Calculated properties

AuAgIn3Sn [Pmm2], at 4.5 GPa by r2SCAN+SOC -> cell volume per atom 22.7 Å3/atom